DFT results

Q: What does r2SCAN+SOC give for EuZnSi (space group P63/mmc)?
A: The average DOS within approximately ±0.4 eV of the Fermi level is 1.733 states/eV per atom, the maximum local spin moment is 6.434 μB and the largest orbital moment magnitude on any atom is 0.421 μB.